Formula & Space group & Case & Functional & Remark & Work function [eV] \\
\hline
tetragonal Ag$_7$Cu$_3$ & P4mm, no. 99 & (110) surface plane, d$_{slab}$ = 8.0 Å & r²SCAN+SOC & - & 4.3 \\
hexagonal Sc$_2$TeSe & P$\bar{6}$m2, no. 187 & (11$\bar{2}$0) surface plane, d$_{slab}$ = 7.7 Å & r2SCAN & - & 3.4 \\
monoclinic LaAu$_3$Ge & Cm, no. 8 & (010) surface plane, d$_{slab}$ = 9.7 Å & PBEsol & - & 4.1 \\
Y$_3$Sc$_7$ & - & slab model of the (100) surface, approx. thickness: 8 Å, orientation: {110} (parent cubic basis) & r2SCAN & - & 3.1 \\
IrNiCu2 & P4mm & (110) surface, 3.7 Å film & MGGAC & - & 5.0 \\
La2CoPtGe4 & Amm2 & (010) surface, 6.4 Å film & HSE06 & - & 3.9 \\
tetragonal Co$_4$Ga$_3$Al & P4/mmm, no. 123 & (110) surface plane, d$_{slab}$ = 6.0 Å & PBEsol & - & 4.9 \\
orthorhombic Zr$_2$Al$_3$ & Fdd2, no. 43 & (100) surface plane, d$_{slab}$ = 11.9 Å & HSE06 & - & 3.8 \\
Ag2Zn8Ga & C2/m & (100) surface, 6.7 Å film & HSE06 & - & 4.3 \\
cubic NbRhSb & F$\bar{4}$3m, no. 216 & (110) surface plane, d$_{slab}$ = 10.9 Å & HSE06 & - & 4.6 \\
tetragonal IrPt & P4/nmm, no. 129 & (100) surface plane, d$_{slab}$ = 5.5 Å & HISS+SOC & - & 5.8 \\
MnSnSe4 & - & sheet & HSE06 & - & 5.7 \\
tetragonal HfMn$_2$P$_2$ & I4/mmm, no. 139 & (100) surface plane, d$_{slab}$ = 3.8 Å & LDA & - & 4.8 \\
orthorhombic TiNb$_3$Ga$_2$ & Cmmm, no. 65 & (010) surface plane, d$_{slab}$ = 13.0 Å & HSE06 & - & 4.3 \\
triclinic WReTe$_4$ & P$\bar{1}$, no. 2 & two-dimensional structure, 1L & HSE06+D3(BJ) & doubtful & 4.5 \\
monoclinic Au$_5$Zn$_2$Al$_2$ & C2/m, no. 12 & (001) surface plane, d$_{slab}$ = 10.4 Å & HSE06 & - & 4.5 \\